La2CoNiCu2Si4 (P4mm, No. 99), m/n superlattice, m = 1, n = 1 | LAK | DOS within ~0.4 eV of E_F: 0.493 states/eV per atom
PdAuSn8 (C222, No. 21), m/n superlattice, m = 1, n = 1 | PBEsol | DOS within ~0.4 eV of E_F: 0.398 states/eV per atom